Calculations on Ni2ScRuO6 (R3) with r2SCAN+U yield a volume of 10.5 Å³ per atom. Calculations on BaAlGe (P-6m2) with r2SCAN+rVV10 yield a volume of 28.1 Å³ per atom.